First-principles data

We ran dielectric-dependent r2SCAN hybrid on r2SCAN geometries on He interstitial at the interstitial-type Frank partial dislocation in silicon (Fd-3m) (Burgers vector 1/3⟨111⟩, line along ⟨110⟩, fault plane (111), core structure: 5/7 ring, with every atom fourfold, one defect per 15.4 Å of line) (remark: the same calculation in r2SCAN missed its lab check) and found that its binding energy to the dislocation in charge state 0 (positive = attractive) is 0.39 eV.
When the reaction MoF6 → MoF5* + F* (dissociative adsorption) on clean monoclinic HfO2(-111) (surface cell area 1.31 nm²) is calculated with RPBE//r2SCAN+rVV10 (remark: not checked against measurements), the adsorption energy before reaction (negative if bound) is -0.76 eV.
When GaP (F-43m) with S on 3.12% of the P sites (7.7×10²⁰ cm⁻³) (periodic array of neutral dopants, at the undoped r2SCAN lattice, no spin-orbit coupling) is calculated with LAK on r2SCAN geometries (remark: the same calculation in HSE06 missed its lab check; the sampled k-points may miss some valleys), the m*_e,opt of the undoped host at matched carrier density with jellium compensation is 0.443 m_e and the unscreened free-carrier plasma energy of the undoped crystal with as many electrons and a uniform neutralising background is 1.55 eV.
We ran rev-vdW-DF2 on HCHO adsorbed on the (111) surface of iridium precovered with 1.9 hfac per nm² (1.61 nm² cell, hfac: hexafluoroacetylacetonate) (remark: this method missed its lab check on clean surfaces; an adsorbed state may be short-lived; the clean surface's cell may differ in width) and found that its change in adsorption energy relative to the clean surface (positive = weaker binding) is 0.03 eV.